DFT results

LDA gives a (100)-oriented rutile VO₂ surface (9.1 Å thick) a vacuum work function of 6.14 eV. Measurements on VO2 (P21/c) find a work function of 4.81 eV.